Computed values

formula	symmetry	system	functional	result	experimental value
monoclinic CoNi3Al4	C2/m, no. 12	-	PBEsol	lattice constant a 5.688 Å; lattice constant b 11.50 Å; lattice constant c 2.844 Å	-
orthorhombic Zr2Zn3In3	Pmmm, no. 47	-	r²SCAN	lattice constant a 4.247 Å; lattice constant b 4.252 Å; lattice constant c 8.425 Å	-
CaMg4Pd2	P42/mnm	Cd substituting for Mg, 1 in 16	r²SCAN	lattice constant a 8.146 Å; lattice constant c 4.425 Å; mean distance from the doped site to its 9 nearest neighbours 2.922 Å; change in volume per atom -0.214 %	-
tetragonal Fe2Ru4InGa	P4/mmm, no. 123	-	PBEsol	lattice constant a 4.235 Å; lattice constant c 6.104 Å; density 10.63 g/cm³; mean distance to the nearest neighbour 2.583 Å; mean distance from In to its 14 nearest neighbours 2.816 Å	-
trigonal CoAg	P-3m1, no. 164	substitutional iron impurity at the cobalt site (3-fold site), 25% Fe substitution	r²SCAN	lattice constant a 2.734 Å; lattice constant c 18.00 Å; mean distance from the doped site to its 3 nearest neighbours 2.357 Å; change in volume per atom 1.876 %	-
Ag2CuAsO4	P1	-	r²SCAN	lattice constant a 4.998 Å; lattice constant b 5.059 Å; lattice constant c 5.293 Å	-
GeTe	P3m1	-	r2SCAN+rVV10	lattice constant a 3.942 Å; lattice constant c 4.590 Å; density 5.382 g/cm³; mean distance to the nearest neighbour 2.748 Å; mean spacing of the layers 4.590 Å	GeTe (R3m): density 6.14 g/cm³
Sr3Al2P4	C2/c	Ti substituting for Al, 25% Ti	r²SCAN	lattice constant a 13.19 Å; lattice constant b 10.23 Å; lattice constant c 6.722 Å; mean distance from the doped site to its 4 nearest neighbours 2.434 Å; change in volume per atom 0.913 %	-